Crystal & System & Method & Length of the newly formed Al-Si bond in the product [Å] \\
\hline
Si(100)-(2×1), with one H on each dimer atom & reaction Si-H* + AlMe2(OiPr) → Si-AlMe(OiPr)* + CH4 (ligand exchange on a hydrogen-ended surface), 1.18 nm² cell & r2SCAN+rVV10 & 2.45 \\